With r²SCAN+rVV10 + harmonic transition-state theory on rescaled r²SCAN geometries and vibrations, we obtain for migration of the I interstitial in TiAlN2 [I41/amd, tetragonal] (resting configuration: I substituting for N, displaced N atom pushed off its site, minimum-diffusivity direction [001]) (remark: not checked against measurements; the small cell strains the interstitial, raising its energy; the small cell strains the saddle, raising its energy; one saddle of the network is mostly a move of host atoms, with an assumed prefactor; a lower path may have been missed; most of the impurity would be trapped at vacancies, so a measured diffusivity would be lower; reaching this path from the most stable site may cost more) a log10 diffusivity (m²/s, T = 100 °C) of -64.5, a log10 diffusivity (m²/s, T = 400 °C) of -38.7, a log10 diffusivity (m²/s, T = 800 °C) of -26.8, a diffusion Ea (local Arrhenius slope, 400 °C) of 4.28 eV and a log10 of the diffusion pre-exponential factor D0 (m²/s) at 400 °C of -6.7. Calculations on migration of the He interstitial in MoN [Pnma, orthorhombic] (direction of minimum diffusion coefficient: [001]) with r²SCAN + harmonic transition-state theory (remark: not checked against measurements; most of the impurity would be trapped at vacancies, so a measured diffusivity would be lower) yield a log10 diffusivity (m²/s, T = 100 °C) of -28.9, a log10 diffusivity (m²/s, T = 400 °C) of -18.7, a log10 diffusivity (m²/s, T = 800 °C) of -14.0, a diffusion Ea (local Arrhenius slope, 400 °C) of 1.70 eV and a log10 of the diffusion pre-exponential factor D0 (m²/s) at 400 °C of -6.0. Calculations on migration of the He interstitial in WSi2 [I4/mmm, tetragonal] (fast-diffusion direction, parallel to the (001) plane) with RPBE + harmonic transition-state theory on rescaled r²SCAN geometries and vibrations (remark: not checked against measurements; most of the impurity would be trapped at vacancies, so a measured diffusivity would be lower) yield a log10 diffusivity (m²/s, T = 100 °C) of -13.9, a log10 diffusivity (m²/s, T = 400 °C) of -10.3, a log10 diffusivity (m²/s, T = 800 °C) of -8.6, a diffusion Ea (local Arrhenius slope, 400 °C) of 0.60 eV and a log10 of the diffusion pre-exponential factor D0 (m²/s) at 400 °C of -5.8. With r²SCAN + harmonic transition-state theory, we obtain for Ar migration by the interstitial mechanism in Ti2N [P42/mnm] (in the slowest direction, within the (001) plane) (remark: not checked against measurements; one saddle of the network is mostly a move of host atoms, with an assumed prefactor; in at least one functional the barrier is too small to resolve; rough, as the barrier is comparable to kT) a log10 diffusivity (m²/s, T = 100 °C) of -40.8, a log10 diffusivity (m²/s, T = 400 °C) of -25.6, a log10 diffusivity (m²/s, T = 800 °C) of -18.6, a diffusion Ea (local Arrhenius slope, 400 °C) of 2.52 eV and a log10 of the diffusion pre-exponential factor D0 (m²/s) at 400 °C of -6.7. With PBEsol + harmonic transition-state theory on rescaled r²SCAN geometries and vibrations, we obtain for migration of the B interstitial in ZrSi2 [Cmcm, orthorhombic] (in its stable configuration B displaces Si and occupies its site, along [100], where diffusion is fastest) (remark: not checked against measurements; one saddle of the network is mostly a move of host atoms, with an assumed prefactor; an unconverged hop may be higher; most of the impurity would be trapped at vacancies, so a measured diffusivity would be lower) a log10 diffusivity (m²/s, T = 100 °C) of -20.3, a log10 diffusivity (m²/s, T = 400 °C) of -14.1, a log10 diffusivity (m²/s, T = 800 °C) of -11.1, a diffusion Ea (local Arrhenius slope, 400 °C) of 1.04 eV and a log10 of the diffusion pre-exponential factor D0 (m²/s) at 400 °C of -6.3. With r²SCAN+rVV10 + harmonic transition-state theory on rescaled r²SCAN geometries and vibrations, we obtain for migration of the C interstitial in Ti2AlN [P63/mmc, hexagonal] (resting configuration: C substituting for N, displaced N atom pushed off its site, minimum-diffusivity direction [001]) (remark: not checked against measurements; the lowest interstitial has a host atom off its site, which may take a high barrier to reach; in the undisturbed crystal it would dissolve less, bind to vacancies more strongly and perhaps move faster; reaching this path from the most stable site may cost more) a log10 diffusivity (m²/s, T = 100 °C) of -69.5, a log10 diffusivity (m²/s, T = 400 °C) of -41.1, a log10 diffusivity (m²/s, T = 800 °C) of -28.0, a diffusion Ea (local Arrhenius slope, 400 °C) of 4.72 eV and a log10 of the diffusion pre-exponential factor D0 (m²/s) at 400 °C of -5.8. With RPBE + harmonic transition-state theory on rescaled r²SCAN geometries and vibrations, we obtain for migration of the B interstitial in VSi2 [P6222, hexagonal] (parallel to [001], where diffusion is fastest) (remark: not checked against measurements; most of the impurity would be trapped at vacancies, so a measured diffusivity would be lower; reaching this path from the most stable site may cost more) a log10 diffusivity (m²/s, T = 100 °C) of -34.9, a log10 diffusivity (m²/s, T = 400 °C) of -21.9, a log10 diffusivity (m²/s, T = 800 °C) of -15.8, a diffusion Ea (local Arrhenius slope, 400 °C) of 2.16 eV and a log10 of the diffusion pre-exponential factor D0 (m²/s) at 400 °C of -5.7. With r²SCAN+rVV10 + harmonic transition-state theory on rescaled r²SCAN geometries and vibrations, we obtain for migration of the N interstitial in V2AlC [P63/mmc, hexagonal] (direction of minimum diffusion coefficient: [001]) (remark: not checked against measurements; one saddle of the network is mostly a move of host atoms, with an assumed prefactor; most of the impurity would be trapped at vacancies, so a measured diffusivity would be lower) a log10 diffusivity (m²/s, T = 100 °C) of -58.5, a log10 diffusivity (m²/s, T = 400 °C) of -34.8, a log10 diffusivity (m²/s, T = 800 °C) of -23.8, a diffusion Ea (local Arrhenius slope, 400 °C) of 3.94 eV and a log10 of the diffusion pre-exponential factor D0 (m²/s) at 400 °C of -5.3. With r²SCAN + harmonic transition-state theory, we obtain for migration of the Cl interstitial in HfB2 [P6/mmm, hexagonal] (least favorable direction for diffusion, contained in the (001) plane) (remark: not checked against measurements; most of the impurity would be trapped at vacancies, so a measured diffusivity would be lower) a log10 diffusivity (m²/s, T = 100 °C) of -21.7, a log10 diffusivity (m²/s, T = 400 °C) of -15.1, a log10 diffusivity (m²/s, T = 800 °C) of -12.1, a diffusion Ea (local Arrhenius slope, 400 °C) of 1.09 eV and a log10 of the diffusion pre-exponential factor D0 (m²/s) at 400 °C of -7.0. With RPBE + harmonic transition-state theory on rescaled r²SCAN geometries and vibrations, we obtain for migration of the F interstitial in V2N [P-31m, trigonal] (direction of minimum diffusion coefficient: [001]) (remark: not checked against measurements; reaching this path from the most stable site may cost more) a log10 diffusivity (m²/s, T = 100 °C) of -31.4, a log10 diffusivity (m²/s, T = 400 °C) of -20.2, a log10 diffusivity (m²/s, T = 800 °C) of -15.0, a diffusion Ea (local Arrhenius slope, 400 °C) of 1.86 eV and a log10 of the diffusion pre-exponential factor D0 (m²/s) at 400 °C of -6.3. With RPBE + harmonic transition-state theory on rescaled r²SCAN geometries and vibrations, we obtain for an excess boron atom in a-Ta4N5 (averaged over the simulated samples, no tunneling contribution) (remark: not checked against measurements; a most stable site has a host atom moved to another place, and a lower one may have been missed; the chain of hops may not join up in DFT; for H in metallic glasses such barriers are mostly above the measured ones; a learned potential made the glass; may be off by several orders of magnitude) a base-10 logarithm of the diffusivity in m²/s at 25 °C of -53.1, a base-10 logarithm of the diffusivity in m²/s at 100 °C of -43.7 and a base-10 logarithm of the diffusivity in m²/s at 400 °C of -27.1. With r²SCAN + harmonic transition-state theory, we obtain for migration of the Cl interstitial in Ni2Al3 [P-3m1, trigonal] (direction of minimum diffusion coefficient: [001]) (remark: not checked against measurements; the lowest interstitial has a host atom off its site, which may take a high barrier to reach; in the undisturbed crystal it would dissolve less, bind to vacancies much more strongly and perhaps move faster; the barrier for three-dimensional diffusion is at rougher settings; one hop wasn't confirmed by a DFT saddle, so a barrier may be higher; reaching this path from the most stable site may cost more) a log10 diffusivity (m²/s, T = 100 °C) of -51.0, a log10 diffusivity (m²/s, T = 400 °C) of -30.9, a log10 diffusivity (m²/s, T = 800 °C) of -21.6, a diffusion Ea (local Arrhenius slope, 400 °C) of 3.33 eV and a log10 of the diffusion pre-exponential factor D0 (m²/s) at 400 °C of -6.0. With PBEsol + harmonic transition-state theory on rescaled r²SCAN geometries and vibrations, we obtain for Cl migration by the interstitial mechanism in Ni3Si [Pm-3m] (remark: not checked against measurements; the small cell strains the interstitial, raising its energy; the small cell strains the saddle, raising its energy; most of the impurity would be trapped at vacancies, so a measured diffusivity would be lower; reaching this path from the most stable site may cost more) a log10 diffusivity (m²/s, T = 100 °C) of -9.0, a log10 diffusivity (m²/s, T = 400 °C) of -8.4, a log10 diffusivity (m²/s, T = 800 °C) of -8.1, a diffusion Ea (local Arrhenius slope, 400 °C) of 0.11 eV and a log10 of the diffusion pre-exponential factor D0 (m²/s) at 400 °C of -7.5. Calculations on migration of the C interstitial in Ta4N5 [I4/m, tetragonal] (via kick-out of N by C, along the slowest diffusion direction, in the (001) plane) with PBEsol + harmonic transition-state theory on rescaled r²SCAN geometries and vibrations (remark: not checked against measurements; most of the impurity would be trapped at vacancies, so a measured diffusivity would be lower) yield a log10 diffusivity (m²/s, T = 100 °C) of -56.6, a log10 diffusivity (m²/s, T = 400 °C) of -33.7, a log10 diffusivity (m²/s, T = 800 °C) of -23.1, a diffusion Ea (local Arrhenius slope, 400 °C) of 3.80 eV and a log10 of the diffusion pre-exponential factor D0 (m²/s) at 400 °C of -5.2. Calculations on migration of the O interstitial in TaB2 [P6/mmm, hexagonal] (direction of minimum diffusion coefficient: [001]) with r²SCAN + harmonic transition-state theory (remark: not checked against measurements; the real crystal is probably full of vacancies, unlike this ideal one; a lower path may have been missed; most of the impurity would be trapped at vacancies, so a measured diffusivity would be lower) yield a log10 diffusivity (m²/s, T = 100 °C) of -24.6, a log10 diffusivity (m²/s, T = 400 °C) of -16.4, a log10 diffusivity (m²/s, T = 800 °C) of -12.5, a diffusion Ea (local Arrhenius slope, 400 °C) of 1.37 eV and a log10 of the diffusion pre-exponential factor D0 (m²/s) at 400 °C of -6.1. Calculations on migration of the Cl interstitial in Ni3Al [Pm-3m, cubic] with PBEsol + harmonic transition-state theory on rescaled r²SCAN geometries and vibrations (remark: not checked against measurements; run without spin, though r2SCAN would give the crystal moments; the small cell strains the interstitial, raising its energy; the small cell strains the saddle, raising its energy; most of the impurity would be trapped at vacancies, so a measured diffusivity would be lower) yield a log10 diffusivity (m²/s, T = 100 °C) of -24.5, a log10 diffusivity (m²/s, T = 400 °C) of -16.4, a log10 diffusivity (m²/s, T = 800 °C) of -12.7 and a log10 of the diffusion pre-exponential factor D0 (m²/s) at 400 °C of -6.4. With r²SCAN+rVV10 + harmonic transition-state theory on rescaled r²SCAN geometries and vibrations, we obtain for migration of the O interstitial in NbSi2 [P6222, hexagonal] (direction of minimum diffusion coefficient: [001]) (remark: not checked against measurements; reaching this path from the most stable site may cost more) a log10 diffusivity (m²/s, T = 100 °C) of -18.4, a log10 diffusivity (m²/s, T = 400 °C) of -13.1, a log10 diffusivity (m²/s, T = 800 °C) of -10.6, a diffusion Ea (local Arrhenius slope, 400 °C) of 0.89 eV and a log10 of the diffusion pre-exponential factor D0 (m²/s) at 400 °C of -6.5. Calculations on migration of the N interstitial in RuTi [Pm-3m, cubic] with PBEsol + harmonic transition-state theory on rescaled r²SCAN geometries and vibrations (remark: not checked against measurements) yield a log10 diffusivity (m²/s, T = 100 °C) of -32.4, a log10 diffusivity (m²/s, T = 400 °C) of -20.9, a log10 diffusivity (m²/s, T = 800 °C) of -15.5, a diffusion Ea (local Arrhenius slope, 400 °C) of 1.92 eV and a log10 of the diffusion pre-exponential factor D0 (m²/s) at 400 °C of -6.5. Calculations on migration of the Cl interstitial in Ta2AlC [P63/mmc, hexagonal] (direction of minimum diffusion coefficient: [001]) with RPBE + harmonic transition-state theory on rescaled r²SCAN geometries and vibrations (remark: not checked against measurements) yield a log10 diffusivity (m²/s, T = 100 °C) of -85.1, a log10 diffusivity (m²/s, T = 400 °C) of -49.7, a log10 diffusivity (m²/s, T = 800 °C) of -33.3, a diffusion Ea (local Arrhenius slope, 400 °C) of 5.88 eV and a log10 of the diffusion pre-exponential factor D0 (m²/s) at 400 °C of -5.7. Calculations on migration of the Ar interstitial in RhSi [Pnma, orthorhombic] (in its stable configuration Ar displaces Si and occupies its site, along [010], where diffusion is fastest) with r²SCAN+rVV10 + harmonic transition-state theory on rescaled r²SCAN geometries and vibrations (remark: not checked against measurements; the small cell strains the interstitial, raising its energy; the small cell strains the saddle, raising its energy; one saddle of the network is mostly a move of host atoms, with an assumed prefactor; a lower path may have been missed; most of the impurity would be trapped at vacancies, so a measured diffusivity would be lower) yield a log10 diffusivity (m²/s, T = 100 °C) of -27.7, a log10 diffusivity (m²/s, T = 400 °C) of -18.4, a log10 diffusivity (m²/s, T = 800 °C) of -14.1, a diffusion Ea (local Arrhenius slope, 400 °C) of 1.54 eV and a log10 of the diffusion pre-exponential factor D0 (m²/s) at 400 °C of -6.8. Calculations on an extra N atom in amorphous Ta50C25N25 (mean over cells, no tunneling) with RPBE + harmonic transition-state theory on rescaled r²SCAN geometries and vibrations (remark: not checked against measurements; a most stable site has a host atom moved to another place, and a lower one may have been missed; a cell of the glass isn't fully settled; the settled glass's own saddles weren't calculated, which makes the barrier unsure; leaves out a cell with no converged saddle; exchange with the host's own atoms wasn't searched, and may be easier; for H in metallic glasses such barriers are mostly above the measured ones; a learned potential made the glass; may be off by several orders of magnitude) yield a base-10 logarithm of the diffusivity in m²/s at 25 °C of -58.1, a base-10 logarithm of the diffusivity in m²/s at 100 °C of -47.8 and a base-10 logarithm of the diffusivity in m²/s at 400 °C of -29.4. With r²SCAN + harmonic transition-state theory, we obtain for an excess boron atom in a-Ti35Si22N43 (averaged over the simulated samples, no tunneling contribution) (remark: not checked against measurements; a most stable site has a host atom moved to another place, and a lower one may have been missed; an unconverged hop may be higher; for H in metallic glasses such barriers are mostly above the measured ones; a learned potential made the glass; may be off by several orders of magnitude) a base-10 logarithm of the diffusivity in m²/s at 25 °C of -46.1, a base-10 logarithm of the diffusivity in m²/s at 100 °C of -38.1 and a base-10 logarithm of the diffusivity in m²/s at 400 °C of -24.1. Calculations on migration of the Cl interstitial in Ti2AlC [P63/mmc, hexagonal] (direction of minimum diffusion coefficient: [001]) with r²SCAN+rVV10 + harmonic transition-state theory on rescaled r²SCAN geometries and vibrations (remark: not checked against measurements; one saddle of the network is mostly a move of host atoms, with an assumed prefactor; a lower path may have been missed; most of the impurity would be trapped at vacancies, so a measured diffusivity would be lower) yield a log10 diffusivity (m²/s, T = 100 °C) of -74.9, a log10 diffusivity (m²/s, T = 400 °C) of -44.2, a log10 diffusivity (m²/s, T = 800 °C) of -30.0, a diffusion Ea (local Arrhenius slope, 400 °C) of 5.09 eV and a log10 of the diffusion pre-exponential factor D0 (m²/s) at 400 °C of -6.1. Calculations on migration of the He interstitial in Mo3Al [Pm-3n, cubic] with r²SCAN + harmonic transition-state theory (remark: not checked against measurements; most of the impurity would be trapped at vacancies, so a measured diffusivity would be lower) yield a log10 diffusivity (m²/s, T = 100 °C) of -9.5, a log10 diffusivity (m²/s, T = 400 °C) of -8.2, a log10 diffusivity (m²/s, T = 800 °C) of -7.7, a diffusion Ea (local Arrhenius slope, 400 °C) of 0.20 eV and a log10 of the diffusion pre-exponential factor D0 (m²/s) at 400 °C of -6.7. With r²SCAN + harmonic transition-state theory, we obtain for B migration by the interstitial mechanism in Zr [P63/mmc] (in the fastest direction, within the (001) plane) (remark: this method missed its lab check on diffusivities) a log10 diffusivity (m²/s, T = 100 °C) of -26.4, a log10 diffusivity (m²/s, T = 400 °C) of -17.1, a log10 diffusivity (m²/s, T = 800 °C) of -12.8, a diffusion Ea (local Arrhenius slope, 400 °C) of 1.54 eV and a log10 of the diffusion pre-exponential factor D0 (m²/s) at 400 °C of -5.6. With RPBE + harmonic transition-state theory on rescaled r²SCAN geometries and vibrations, we obtain for migration of the S interstitial in NbAl3 [I4/mmm, tetragonal] (approximately isotropic, value for the fastest direction) (remark: not checked against measurements; most of the impurity would be trapped at vacancies, so a measured diffusivity would be lower; reaching this path from the most stable site may cost more) a log10 diffusivity (m²/s, T = 100 °C) of -20.4, a log10 diffusivity (m²/s, T = 400 °C) of -13.9, a log10 diffusivity (m²/s, T = 800 °C) of -10.8, a diffusion Ea (local Arrhenius slope, 400 °C) of 1.10 eV and a log10 of the diffusion pre-exponential factor D0 (m²/s) at 400 °C of -5.7. Calculations on migration of the He interstitial in Pd [Fm-3m, cubic] with r²SCAN + harmonic transition-state theory (remark: not checked against measurements; run without spin, though r2SCAN would give the crystal moments; rough, as the barrier is comparable to kT; most of the impurity would be trapped at vacancies, so a measured diffusivity would be lower) yield a log10 diffusivity (m²/s, T = 100 °C) of -8.0, a log10 diffusivity (m²/s, T = 400 °C) of -8.0, a log10 diffusivity (m²/s, T = 800 °C) of -8.0, a diffusion Ea (local Arrhenius slope, 400 °C) of -0.01 eV and a log10 of the diffusion pre-exponential factor D0 (m²/s) at 400 °C of -8.0. With PBEsol + harmonic transition-state theory on rescaled r²SCAN geometries and vibrations, we obtain for migration of the C interstitial in Ti5Si3 [P63/mcm, hexagonal] (parallel to [001], where diffusion is fastest) (remark: not checked against measurements; a lower path may have been missed) a log10 diffusivity (m²/s, T = 100 °C) of -54.7, a log10 diffusivity (m²/s, T = 400 °C) of -33.0, a log10 diffusivity (m²/s, T = 800 °C) of -23.0, a diffusion Ea (local Arrhenius slope, 400 °C) of 3.60 eV and a log10 of the diffusion pre-exponential factor D0 (m²/s) at 400 °C of -6.1. With r²SCAN+rVV10 + harmonic transition-state theory on rescaled r²SCAN geometries and vibrations, we obtain for migration of the B interstitial in TiSi2 [Cmcm, orthorhombic] (via kick-out of Si by B, along the fastest diffusion direction, [001]) (remark: not checked against measurements; one hop wasn't confirmed by a DFT saddle, so a barrier may be higher; most of the impurity would be trapped at vacancies, so a measured diffusivity would be lower; reaching this path from the most stable site may cost more) a log10 diffusivity (m²/s, T = 100 °C) of -24.5, a log10 diffusivity (m²/s, T = 400 °C) of -16.3, a log10 diffusivity (m²/s, T = 800 °C) of -12.4, a diffusion Ea (local Arrhenius slope, 400 °C) of 1.37 eV and a log10 of the diffusion pre-exponential factor D0 (m²/s) at 400 °C of -6.0. With r²SCAN + harmonic transition-state theory, we obtain for migration of the He interstitial in Ni2Si [Pnma, orthorhombic] (direction of minimum diffusion coefficient: [100]) (remark: not checked against measurements; an unconverged hop may be higher; most of the impurity would be trapped at vacancies, so a measured diffusivity would be lower) a log10 diffusivity (m²/s, T = 100 °C) of -14.5, a log10 diffusivity (m²/s, T = 400 °C) of -10.8, a log10 diffusivity (m²/s, T = 800 °C) of -9.3, a diffusion Ea (local Arrhenius slope, 400 °C) of 0.58 eV and a log10 of the diffusion pre-exponential factor D0 (m²/s) at 400 °C of -6.5. Calculations on an excess chlorine atom in a-Ru72B28 (averaged over the simulated samples, no tunneling contribution) with PBEsol + harmonic transition-state theory on rescaled r²SCAN geometries and vibrations (remark: not checked against measurements; a most stable site has a host atom moved to another place, and a lower one may have been missed; one hop may have a higher saddle; mostly host atoms move at a saddle, so the prefactor is poor; leaves out a cell with no converged saddle; for H in metallic glasses such barriers are mostly above the measured ones; a learned potential made the glass; may be off by several orders of magnitude) yield a base-10 logarithm of the diffusivity in m²/s at 25 °C of -49.7, a base-10 logarithm of the diffusivity in m²/s at 100 °C of -41.1 and a base-10 logarithm of the diffusivity in m²/s at 400 °C of -25.9. With r²SCAN + harmonic transition-state theory, we obtain for migration of the Ar interstitial in PtAl2 [Fm-3m, cubic] (in its equilibrium configuration Ar kicks out a host Pt atom and occupies its site) (remark: not checked against measurements; the lowest interstitial has a host atom off its site, which may take a high barrier to reach; in the undisturbed crystal it would dissolve less, bind to vacancies much more strongly and perhaps move faster; the saddle has a very soft mode, so its vibrations are rough; one saddle of the network is mostly a move of host atoms, with an assumed prefactor; reaching this path from the most stable site may cost more) a log10 diffusivity (m²/s, T = 100 °C) of -30.9, a log10 diffusivity (m²/s, T = 400 °C) of -20.1, a log10 diffusivity (m²/s, T = 800 °C) of -15.1, a diffusion Ea (local Arrhenius slope, 400 °C) of 1.79 eV and a log10 of the diffusion pre-exponential factor D0 (m²/s) at 400 °C of -6.8.